DFT (r2SCAN) predicts that Sc₁₂Ni₆Pt (#204) has an electronic density of states N(EF) with SO coupling of 0.92 per eV per atom and an E_coh with spin-orbit coupling of 4.67 eV per atom. r²SCAN+rVV10 shifted to the HSE06 gap predicts that NaInSnSe₄ (#82) has a calculated absorption onset energy minus bandgap of 0.09 eV, a threshold energy for direct absorption of 10 per micrometer of 3.17 eV, a direct absorption coefficient at 589 nm of 0.00 per μm and an ideal solar conversion efficiency of a 0.5 micron thick PV cell without phonon-assisted absorption of 11.0 %. DFT (r2SCAN) predicts that Pd₂Cu₂Au₅ (#2) has an intraband plasma frequency of 6.54 eV, a Fermi velocity vF (rms) of 9.45 ×10⁵ m/s, a figure of merit ρ0λ of 11.3 ×10⁻¹⁶ Ω m², a minimum plasma frequency of 5.64 eV, a max. plasma freq. of 7.02 eV and a ρ × λ (best axis) of 9.98 ×10⁻¹⁶ Ω m². DFT (r2SCAN) gives LaGa₂Al (#12) (remark: metallic, and in good metals electrons carry most of the heat) a Pugh's ductility index (B/G) of 1.35, a vl of 5.08 km/s, a vt of 3.10 km/s, an average sound velocity of 3.43 km/s, a ΘD of 366 K and a lower limit of lattice thermal conductivity of 0.81 W m-1 K-1. DFT (r2SCAN) gives Ba5YO6 (C2/m) a nearest-neighbour Y–O distance of 2.35 Å and a nearest-neighbour Ba–O distance of 2.67 Å. DFT (r2SCAN) predicts that YNb2Ru5B2 (Cmmm) has a bare conduction-electron plasma energy Ep of 2.79 eV, a lowest principal unscreened plasma frequency of 2.44 eV, a lowest plasmon frequency of 14.07 eV, a percentage of solar radiation absorbed by an opaque slab of 45 %, a daylight transmission at 10 nm thickness of 13 % and a hyperbolic spectral bandwidth Δ(ħω) of 0.00 eV. DFT (r2SCAN) gives CaLa₂SnO₆ (#146) a distance to the convex hull of 34 meV per atom, a cohesive energy (E_coh) of 6.11 eV per atom, a mass per unit volume of 6.09 g/cm^3 and a heat of formation with spin-orbit effects included of -3.084 eV per atom. r²SCAN+rVV10 shifted to the HSE06 gap gives Cs2HgI4 (P21/m) a long-wavelength index of refraction of 1.96, an electronic part of the relative permittivity (εel) of 3.83, a 589 nm refractive index of 2.06, a birefringence in the long-wavelength limit of 0.033, a birefringence at a wavelength of 589 nm of 0.078 and a Vd of 9.7.